Computed values

harmonic transition-state theory on r2SCAN+rVV10//rev-vdW-DF2 run on reaction (Cp)* → CHCHCHCHCH* on Ni/Si-terminated NiSi(010) (axes b < a < c) (remark: the same calculation in rev-vdW-DF2 missed its lab check on barriers; the surface itself rearranges; the barrier may be too low, as DFT didn't follow the whole path) finished: log10 of the backward rate constant in s⁻¹ (300 °C) = 5.7
harmonic transition-state theory on RPBE//rev-vdW-DF2 run on the reaction Ni(CH2CHCH2)(Cp)* → Ni(CH2CHCH2)* + (Cp)* on Al/Ni-terminated NiAl(110) (remark: the saddle is mainly another motion than the bond's breaking) finished: log10 of the backward rate constant in s⁻¹ (300 °C, per site at unit coverages) = -1.9, log10 of the reaction probability per collision from the gas (300 °C) = -20.7
harmonic transition-state theory on r2SCAN+rVV10//rev-vdW-DF2 run on the reaction Co(CH3C(O)CHC(CH2)O)(acac)* → Co(acac)* + CH3C(O)CHC(CH2)O* on Al/Co-terminated CoAl(110), acac: acetylacetonate (remark: the same calculation in rev-vdW-DF2 missed its lab check on barriers; the energy of spin polarization is rev-vdW-DF2's; the program warned about an electronic state; may be too high, as its change with spin is borrowed; the barrier may be far too high, as the path may not begin at the reactant's lowest pose; DFT didn't follow the whole path; the slab's lower magnetic state isn't used) finished: log10 of the backward rate constant in s⁻¹ (300 °C, per site at unit coverages) = 2.9
harmonic transition-state theory on optB88-vdW//rev-vdW-DF2 run on reaction Al(CH3CH(CH2)CH3)(Cp)* → Al(Cp)* + CH3CH(CH2)CH3* on Al-terminated θ-CuAl2(001) (remark: the same calculation in rev-vdW-DF2 missed its lab check on barriers; the path may not begin at the reactant's pose) finished: log10 of the backward rate constant in s⁻¹ (300 °C, per site at unit coverages) = 9.5
harmonic transition-state theory on RPBE//rev-vdW-DF2 run on *IrCl(CO)3 + *Zn → *Ir(CO)3 + *ZnCl on Ir(111) finished: log10 of the backward rate constant in s⁻¹ (300 °C, per site at unit coverages) = 2.4
harmonic transition-state theory on optB88-vdW//rev-vdW-DF2 run on reaction cyclo[C(CH2CH3)(Si)CHCHCHCH]* → (EtCp)* + Si* on Ni-terminated δ-Ni2Si(100) (axes b < a < c) (remark: the same calculation in rev-vdW-DF2 missed its lab check on barriers; the surface itself rearranges) finished: log10 of the backward rate constant in s⁻¹ (300 °C, per site at unit coverages) = 6.6
harmonic transition-state theory on optB88-vdW//rev-vdW-DF2 run on RuO3(OH)* dissociation to RuO4* + H* at the (10-11) surface of ruthenium (remark: the same calculation in rev-vdW-DF2 missed its lab check on barriers; the barrier may be far too high, as the path may not begin at the reactant's lowest pose) finished: log10 of the backward rate constant in s⁻¹ (300 °C, per site at unit coverages) = 0.5
harmonic transition-state theory on RPBE//rev-vdW-DF2 run on *CH3CH2OH + *F → *CH3CH2O + *HF on Mo(110) finished: log10 of the backward rate constant in s⁻¹ (300 °C, per site at unit coverages) = 8.8
harmonic transition-state theory on RPBE//rev-vdW-DF2 run on Mo(HI)NI* dissociation to MoNI* + HI* on β-Mo2N(001) (Mo/N termination) (remark: no saddle, and the path may rise further; a reactant or product has no intact minimum) finished: log10 of the backward rate constant in s⁻¹ (300 °C, per site at unit coverages) = 7.3
harmonic transition-state theory on optB88-vdW//rev-vdW-DF2 run on breakdown of Al(CH3)3Cl already adsorbed on rhodium (211) into Al(CH3)2Cl* and CH3* (remark: the same calculation in rev-vdW-DF2 missed its lab check on barriers) finished: log10 of the backward rate constant in s⁻¹ (300 °C, per site at unit coverages) = -1.2
harmonic transition-state theory on rev-vdW-DF2 run on *Al(CH3)3Cl + *RhCl2 → *Al(CH3)2Cl + *Rh(CH3)Cl2 on the mixed Al/Rh-terminated RhAl(110) surface (remark: this method missed its lab check on barriers; the saddle is only one stage's, and another may be higher; DFT didn't follow the whole path) finished: log10 of the backward rate constant in s⁻¹ (300 °C, per site at unit coverages) = 4.3
harmonic transition-state theory on optB88-vdW//rev-vdW-DF2 run on the reaction Al(CH3)2* + TiBr4* → Al(CH3)2Br* + TiBr3* on Al-terminated Al3Ti(110) (remark: the same calculation in rev-vdW-DF2 missed its lab check on barriers; an adsorbate has partly split; the program warned about an electronic state; further bonds break past the saddle) finished: log10 of the backward rate constant in s⁻¹ (300 °C, per site at unit coverages) = 10.9
harmonic transition-state theory on r2SCAN+rVV10//rev-vdW-DF2 run on reaction Si3H8* → SiH3SiH2* + SiH3* on Si-terminated C54-TiSi2(111) precovered with 10.3 Cl per nm², A = 1.36 nm² (remark: the same calculation in rev-vdW-DF2 missed its lab check on clean surfaces' barriers; the surface itself rearranges; the layer rearranges into a higher form than its reference, and a lower one may exist; the layer rearranges into a lower form than its reference; the layer has a lower arrangement that the search missed; the saddle has no imaginary mode on a rigid slab; counts from the reactant's rearranged layer; the top may be too high, as its layer is in a higher form than the reactant's; may include a further rebuilding of the surface) finished: log10 of the backward rate constant in s⁻¹ (300 °C, per site at unit coverages) = -9.2
harmonic transition-state theory on optB88-vdW//rev-vdW-DF2 run on CCN(a) → CN(a) + C(a) on a tetragonal MoSi2(112) slab terminated by Si (remark: the same calculation in rev-vdW-DF2 missed its lab check on barriers; the surface itself rearranges) finished: log10 of the backward rate constant in s⁻¹ (300 °C, per site at unit coverages) = 4.7
harmonic transition-state theory on RPBE//rev-vdW-DF2 run on CH3O_ad → CH3_ad + O_ad on Al-terminated γ-TiAl (110) (remark: may include the slab's own magnetism; the program warned about an electronic state; a lower minimum than the products' lies just after the saddle) finished: log10 of the backward rate constant in s⁻¹ (300 °C, per site at unit coverages) = -7.9
harmonic transition-state theory on r2SCAN+rVV10//rev-vdW-DF2 run on the reaction I2* → 2 I* on Al/Ir-terminated IrAl(110) (remark: the same calculation in rev-vdW-DF2 missed its lab check on barriers; no saddle, as the path falls straight to the products; a reactant or product has no intact minimum) finished: log10 of the backward rate constant in s⁻¹ (300 °C, per site at unit coverages) = -12.4